{"compound": "ZnMoO4", "space_group": "P21/c", "system": "(010) surface, 10.2 Å film", "method": "PBEsol", "electron affinity [eV]": 4.01}
{"compound": "LaSeCl(100) slab", "space_group": "Pnma, no. 62", "system": "15.0 Å thick film", "method": "r2SCAN", "electron affinity [eV]": 4.40}
{"compound": "CsBaIrH6", "space_group": "F-43m", "system": "(110) surface, 11.7 Å film", "method": "HSE06", "electron affinity [eV]": 1.06}
{"compound": "Ga3AlPSb3", "system": "thin film exposing the (11-20) face, ~8 Å thick, indexed on the ordered crystal's axes, outermost Sb replaced by As", "method": "HSE06", "electron affinity [eV]": 3.76}
{"compound": "Ba2CdB2O6(100) slab", "space_group": "C2/m, no. 12", "system": "8.5 Å thick film", "method": "mBEEF", "electron affinity [eV]": 1.37}
{"compound": "KHS", "space_group": "R3m", "system": "(11-20) surface, 4.9 Å film", "method": "r2SCAN", "electron affinity [eV]": 1.41}
{"compound": "InSnI3(110) slab", "space_group": "C2/m, no. 12", "system": "12.9 Å thick film", "method": "r2SCAN", "electron affinity [eV]": 3.62}
{"compound": "K2Mg2Si2O7(10-10) slab", "space_group": "P-31m, no. 162", "system": "13.2 Å thick film", "method": "SOGGA", "electron affinity [eV]": 0.77}
{"compound": "Pb4CdSTe4(11-20) slab", "space_group": "R-3m, no. 166", "system": "8.8 Å thick film", "method": "r²SCAN+rVV10", "electron affinity [eV]": 3.68}
{"compound": "Rb2SrSn2Se4(100) slab", "space_group": "C2/m, no. 12", "system": "7.9 Å thick film", "method": "HSE12s", "electron affinity [eV]": 3.00}
{"compound": "Ba2SbSnP(100) slab", "space_group": "P21/m, no. 11", "system": "14.7 Å thick film", "method": "LDA", "electron affinity [eV]": 2.61}
{"compound": "ZrSeHI", "space_group": "R3m, no. 160", "system": "ultrathin sheet, 2 layers thick", "method": "HLE16", "remark": "doubtful", "electron affinity [eV]": 4.21}
{"compound": "NaLi2LaP2(11-20) slab", "space_group": "P-3m1, no. 164", "system": "8.6 Å thick film", "method": "HSE12", "electron affinity [eV]": 2.22}
{"compound": "BaThSb2(11-20) slab", "space_group": "R-3m, no. 166", "system": "4.6 Å thick film", "method": "PBEsol", "electron affinity [eV]": 2.94}
{"compound": "CaPS3", "system": "ultrathin sheet", "method": "PBEsol+D3", "electron affinity [eV]": 4.12}
{"compound": "CoTeO3 (cobalt tellurite)", "space_group": "Pnma, no. 62", "system": "(001)-oriented surface, 7.9 Å thick film", "method": "r²SCAN+rVV10", "remark": "not the ground state", "electron affinity [eV]": 4.01}
{"compound": "ScIn4N5(100) slab", "space_group": "I4/m, no. 87", "system": "10.9 Å thick film", "method": "HSE06", "electron affinity [eV]": 4.06}
{"compound": "Cd3ZnS2Te2", "space_group": "P3m1", "system": "(11-20) surface, 10.7 Å film", "method": "PBEsol+D3(BJ)", "electron affinity [eV]": 4.16}
{"compound": "Cs2SnBr4I2(100) slab", "space_group": "I4/mmm, no. 139", "system": "11.9 Å thick film", "method": "AM05", "electron affinity [eV]": 4.92}
{"compound": "AmCl3 (americium(III) chloride)", "space_group": "P63/m, no. 176", "system": "(0001)-oriented surface, 8.2 Å thick film", "method": "PBEsol+U", "electron affinity [eV]": 5.30}
{"compound": "VO2 (vanadium dioxide)", "space_group": "P-1, no. 2", "system": "(100)-oriented surface, 4.6 Å thick film", "method": "HSE06", "electron affinity [eV]": 3.72}
{"compound": "SnGe3", "space_group": "Pmm2", "system": "(110) surface, 3.5 Å film, hydrogen-capped", "method": "PBEsol", "electron affinity [eV]": 3.18}
{"compound": "Sn2S3Te", "space_group": "C2/m", "system": "sheet, 2 layers", "method": "r²SCAN+D3(BJ)-ATM+SOC", "electron affinity [eV]": 5.25}
{"compound": "Cs2Rb2HgBi2(11-20) slab", "space_group": "R-3m, no. 166", "system": "9.5 Å thick film", "method": "PBEsol", "electron affinity [eV]": 2.50}
{"compound": "Cd3STe2(11-20) slab", "space_group": "P3m1, no. 156", "system": "8.9 Å thick film", "method": "HSE06", "electron affinity [eV]": 3.78}
{"compound": "CaMg2S3(010) slab", "space_group": "Immm, no. 71", "system": "8.1 Å thick film", "method": "LDA", "electron affinity [eV]": 2.51}
{"compound": "CaP4(010) slab", "space_group": "P21/c, no. 14", "system": "12.9 Å thick film", "method": "LDA", "electron affinity [eV]": 3.84}
{"compound": "CdHgSSe", "space_group": "Pmn21", "system": "(100) surface, 6.3 Å film", "method": "r2SCAN", "electron affinity [eV]": 4.21}
{"compound": "Mg2CdS2Se(010) slab", "space_group": "Cmc21, no. 36", "system": "10.7 Å thick film", "method": "HSE06", "electron affinity [eV]": 3.41}
{"compound": "BaSrCrO4(010) slab", "space_group": "P21/m, no. 11", "system": "5.8 Å thick film", "method": "HSE06", "electron affinity [eV]": 1.50}
{"compound": "wurtzite lithium bromide(10-10) slab", "space_group": "P63mc, no. 186", "system": "10.7 Å thick film", "method": "HSE06", "electron affinity [eV]": 1.84}
{"compound": "In2Ga2P3As(010) slab", "space_group": "Cm, no. 8", "system": "8.1 Å thick film", "method": "PBEsol", "electron affinity [eV]": 3.81}